GeSiS4 (I-4, No. 82) | DFT (LDA) | directional harmonic mean hole mass ⟨1/mh*⟩⁻¹: 1.085 m_e
Cu2CN2 (I4/mmm), -0.75% biaxial strain in the (100) plane | DFT-PBEsol (remark: without LO-TO splitting) | highest-frequency Γ mode without LO–TO splitting: 1980 cm^-1